Computed values

| Crystal | Space group | Case | Functional | VBM depth below vacuum [eV] |
|---|---|---|---|---|
| CaCd₃O₄ | Cmmm, orthorhombic | (201) surface plane | r2SCAN meta-GGA | 4.61 |